First-principles data

rev-vdW-DF2 run on the reaction Ta(CH3)4Cl* + H* → Ta(CH3)3Cl* + CH4* on Al-terminated Al3Ta(110) (remark: a lower path, on which other bonds change too, may exist) finished: transition-state Ta–C bond length for the bond being broken = 2.48 angstrom, d(C–H) at the transition state for the incipient bond = 1.35 angstrom, magnitude of the TS imaginary frequency with the slab atoms held fixed = 706 1/cm, net QTAIM charge on the adsorbate in the transition state = -1.70 e, change in forward activation energy on including zero-point energy = 0.00 eV